First-principles data

Within PET-OMAD-S+D3(BJ) (machine-learned potential), In9Ga3Se6TeS5 [P31m] ((0001)-plane biaxial strain: -2%) is found to have a cell volume per atom of 25.0 Å^3/atom.
Cd2Mn3O8 [C2/m] ((010)-plane biaxial strain: -1.5%) was studied in PBEsol+U, where its largest local spin magnetic moment μ_spin equals 2.890 μB.
BaPbHf2O6 [Amm2] was studied in DFT (PBEsol), where its CBM effective mass equals 0.95 m0.
Within DFT (PBEsol), ordered Sn0.5Ge0.5O2 [Cmmm] (under uniaxial strain of +1.5% in the [100] direction) is found to have a softest optical mode frequency at q = 0 (negative if unstable) of 123.5 1/cm.
Within MACE-MPA-0 (machine-learned potential), HfZrGeSiS8 [I-4] is found to have a softest optical mode frequency at q = 0 (negative if unstable) of 70.18 1/cm.
RhAl [P3m1] was studied in DFT (PBE), where its C13 equals 79.42 GPa, its C33 equals 327.5 GPa, its C44 equals 33.66 GPa, its isotropic Poisson ratio (VRH) equals 0.322, its longitudinal sound speed in the polycrystalline material equals 5.497 km s⁻¹ and its polycrystalline shear wave velocity equals 2.815 km s⁻¹.
Within PET-OMat-S (machine-learned potential), YNi2P2C [I4/mmm] is found to have a Hill-averaged shear modulus G_H of 56.45 GPa, a modulus of elasticity (Hill average) of 151.6 GPa, a C11 of 219.9 GPa, a C12 of 124.6 GPa, a C13 of 107.7 GPa and a C33 of 348.9 GPa.
ordered Y3In0.5Ga0.5N4 [C2/m] was studied in DFT (PBEsol), where its directionally averaged hole effective mass (harmonic mean) equals 0.584 m0.